Computed values

r2SCAN gives orthorhombic AlB4Lu (Pbam, no. 55) a ratio of the second-largest to the largest principal plasma energy of 0.61, a flat-surface absorptance averaged over the solar spectrum of 45 %, a visible light transmittance of a film 10 nm thick of 42.3 %, a localized surface plasmon resonance quality factor −ε1/ε2 at 555 nm of 0.00, a reflectance (555 nm) of 46 % and a ΔR between polarizations at 555 nm of 32 points. r2SCAN gives ZrPd (Cmcm) a bulk elastic modulus of 147 GPa. r2SCAN gives the (110) facet of chalcopyrite As2BeSi a specific surface energy of 1.00 J/m2. r²SCAN, from the Fermi surface predicts that trigonal BiSb4Te7 (P-3m1, no. 164) has an average Drude plasma frequency of 3.22 eV.